Sc4Pd2AgZn [R-3m]; r²SCAN; resistivity times mean free path along worst axis: 12.6 ×10⁻¹⁶ Ω m²